Calculated properties

| Crystal | Space group | System | Method | Remark | Result |
|---|---|---|---|---|---|
| amorphous-phase Ga2O3 | - | O atom (bonded to 4 Ga; 3.35 Å from the defect) at interstitial H (charge -1; as a hydroxyl; nearest metals Ga at 2.5 Å, Ga at 2.6 Å, Ga at 2.9 Å, Ga at 3.2 Å and Ga at 3.2 Å) | r2SCAN | not checked against measurements; a learned potential made the glass; it may ionize in a larger cell; metals trap two of the electrons; without the cell's charged background, about 0.2 eV higher per unit of positive charge; with the core hole its sign may differ | ΔE_B(O 1s, initial state) with respect to the pristine-film O average 0.42 eV; initial-state O 1s core-level binding energy shift relative to the same atom in the defect-free structure -0.05 eV |
| MoF6(a) → MoF5(a) + F(a) on Si-terminated Mo3Si(110) predosed to a coverage of 14.8 H atoms/nm² | - | in-plane cell area 1.35 nm² | optB88-vdW//rev-vdW-DF2 | the same calculation in rev-vdW-DF2 missed its lab check on clean surfaces' barriers; it binds differently on the clean surface | transition-state destabilization relative to the clean surface, both energies referenced to the gas (positive = less stable) -0.16 eV |
| dissociation of adsorbed Si2H6 into 2 adsorbed SiH3 on the Si-terminated NbSi2(10-12) surface precovered with 9.1 Cl per nm² | - | in-plane cell area 1.53 nm² | r2SCAN+rVV10//rev-vdW-DF2 | the same calculation in rev-vdW-DF2 missed its lab check on clean surfaces' barriers; the layer has a lower arrangement that the search missed; the surface itself rearranges; counts from the reactant's rearranged layer; the top may be too high, as its layer is in a higher form than the reactant's; the search may have missed a lower arrangement of the layer; may include a further rebuilding of the surface; getting through the layer probably has a higher barrier; only an estimate, as no saddle converged; it binds differently on the clean surface; the clean surface's value is doubtful | transition-state destabilization relative to the clean surface, both energies referenced to the gas (positive = less stable) 2.17 eV |
| α-cristobalite SiO2(101) surface with 4.9 single silanols/nm² | - | etch step (*NH)SiF2(CH3) + HF(g) + NH3(g) → *NH2 + NH3(g) + SiF3(CH3)(g) (HF breaking the last Si-N back bond, with NH3 as the proton's relay), simulation cell of 1.63 nm² | r2SCAN+rVV10 | - | theoretical band gap of the thin slab before the reaction step, including surface states 6.02 eV; theoretical band gap E_g of the thin slab after reaction (surface states included, any gas-phase product removed) 5.30 eV |
| HfS2 (P-3m1) with Cl on 5.56% of the S sites (1.7×10²¹ cm⁻³) | - | bulk layered crystal, periodic array of neutral dopants, at the undoped r2SCAN+rVV10 lattice, no spin-orbit coupling | TASK on r2SCAN+rVV10 geometries | the same calculation in HSE06 missed its lab check | electron effective mass from the plasma frequency (undoped host, rigid bands, same n) 0.733 m0; unscreened plasma energy E_p for an equal density of conduction electrons in the frozen band structure of the undoped crystal 1.76 eV |
| clean (100) surface of TiN | - | surface Ti atom (bonded to 5 N, and to C of the adsorbate; 0.1 Å below the adsorbate-free surface's top heavy atom; one of 4 alike) beside intact adsorbed CoCp(CO)2, adsorbed at a surface density of 0.86 × 10¹⁴ per cm² | r2SCAN ΔSCF on r2SCAN+rVV10 geometries | its lab check passed, but had no case like this; partly dissociated, with a bond stretched by over 18% | ΔE_B(Ti 2p3/2) relative to the substrate line 0.18 eV; Ti 2p3/2 initial-state shift vs. the substrate line 0.27 eV; Ti 2p3/2 final-state shift vs. the substrate line -0.09 eV |
| α-quartz GeO2 | P3121, no. 152 | Au_{Ge} center | G0W0 from r2SCAN + r2SCAN relaxation energies | spin-orbit coupling matters here, and is left out; less sure for a partly filled d or f shell; the host's gap may be too narrow; not converged with the cell's size; not checked against measurements | acceptor level (0/1-) above E_v 3.02 eV |
| rutile SnO2 | P42/mnm | Ga on Sn's site next to Ta on Sn's site, charge +1, spin 1/2, about Cs symmetry, nucleus: O with 1 Ga at 2.16 Å and 2 Sn at 2.19 to 2.21 Å, with the most spin | HSE06 | - | p-orbital spin population in the atom's PAW sphere 0.717 electrons |
| hydroxylated α-Al2O3(0001) (15.3 bridging OH/nm²) | - | N atom (in a molecule with no bond to the surface; bonded to 2 C and Si; accepting an H bond from O; one of 3 alike) of intact adsorbed SiH(NMe2)3, adsorbed at a surface density of 0.73 × 10¹⁴ per cm² | PBEsol ΔSCF on r2SCAN+rVV10 geometries | not checked against measurements | shift in nitrogen 1s binding energy from that of nitrogen bonded to 2 C and Si in tris(dimethylamino)silane vapour -0.99 eV |
| Cu | Fm-3m, no. 225 | Ta-S complex formed by replacing two Cu atoms with one Ta and one S, cell with 108 lattice sites, actual separation 2.46 Å, nominal site separation 2.53 Å, 4 mutual host neighbours | r2SCAN | - | relaxation volume change ΔV_rel on pairing -0.2 Å3; greatest distance moved by a host atom 0.18 angstrom; q_Bader(Ta) 1.23 e; d_min(Ta-Cu) 2.59 angstrom; off-center displacement of Ta 0.15 angstrom; q_Bader(S) -0.83 e |
| amorphous indium-zinc oxide (5:1 In:Zn) | - | O atom (of a hydroxyl; neighbours Zn at 2.18 Å (which has 5 O), In at 2.27 Å (6 O), In at 2.37 Å (6 O); H at 0.970 Å; 0.97 Å from the defect) at interstitial H (charge -1; as a hydroxyl; nearest metals In at 2.4 Å, Zn at 2.5 Å, In at 2.7 Å, In at 2.9 Å and In at 2.9 Å) | r2SCAN | not checked against measurements; a learned potential made the glass; it may ionize in a larger cell; metals trap two of the electrons, and in HSE06 such forms are almost never as stable as charge +1; without the cell's charged background, about 0.2 eV higher per unit of positive charge; with the core hole its sign may differ | ΔE_B(O 1s, initial state) with respect to the pristine-film O average 0.63 eV; initial-state O 1s core-level binding energy shift relative to the same atom in the defect-free structure 0.18 eV |
| gaseous V(NMe2)2 | - | name: bis(dimethylamido)vanadium | G0W0@ωB97X-D3(BJ)//ωB97X-D3(BJ) | not checked against measurements | electron binding energy of occupied level 19, numbered downward from the highest with degenerate levels taken together 26.9 eV |
| HfO2/SiO2/strained-Si0.75Ge0.25(001) stack (Si in-plane lattice parameter) | - | added O atom (bonded to 1 H at 0.96 Å and 1 Si at 1.63 Å with an angle of 117°; 0.9 Å into the amorphous SiO2 from the Si0.75Ge0.25/SiO2 interface at the channel's lower face) at a Si dangling bond (backed by two Ge and one O) with added OH (charge 0; 0.4 Å into the amorphous SiO2 from the Si0.75Ge0.25/SiO2 interface at the channel's lower face) in a stack | PBEsol ΔSCF on HSE06 geometries | atoms' shifts narrowly missed their lab check; one small model of the interface; the alloy is an ordered stand-in | O 1s core-level shift (CLS) referenced to the mean binding energy within the a-SiO2 on the channel's upper side in the absence of the defect -0.49 eV; initial-state part of the O 1s shift relative to the mean line inside the amorphous SiO2 on the channel's upper face without the defect -0.13 eV; final-state (screening) part of the O 1s shift relative to the mean line inside the amorphous SiO2 on the channel's upper face without the defect -0.36 eV |
| bilayer of GaSe-type GaInS2 (S-In-Ga-S from the bottom) on GaSe in AbbA AccA stacking | - | site order bottom to top, uppercase = anion, coherently strained layers | r2SCAN+rVV10 | not checked against measurements | E − E(AbbA BaaB) 68.25 meV per unit cell; vertical separation between the closest atomic planes of neighboring layers 3.837 angstrom; potential step ΔV (upper minus lower vacuum) 340.6 mV |
| amorphous gallium-zinc oxide (5:1 Ga:Zn) | - | Zn atom (bonded to 5 O; 3.14 Å from the defect) at an O vacancy (charge +2; the missing O was bonded to 3 Ga; nearest metals Ga at 2.2 Å, Ga at 2.5 Å, Ga at 2.6 Å, Ga at 3.1 Å and Zn at 3.1 Å) | HSE06 on r2SCAN geometries | such values missed their lab check; a learned potential made the glass | ⁶⁷Zn quadrupole coupling constant (C_Q) 9.4 MHz |
| reaction H2* → 2 H* on Al-terminated Al3Ti(110) precovered with 21.4 H per nm² | - | in-plane cell area 1.4 nm² | harmonic transition-state theory on RPBE//rev-vdW-DF2 | the barrier may be too high, as the path starts above the reactants' lowest state; the layer rearranges into a higher form than its reference, and a lower one may exist; DFT didn't follow the whole path | 200 °C forward rate constant, log10(k/s⁻¹) -6.9; 300 °C forward rate constant, log10(k/s⁻¹) -3.9; 400 °C forward rate constant, log10(k/s⁻¹) -1.8; log10 of the reactive sticking probability at 300 °C, assuming no blocking by the layer -17.2 |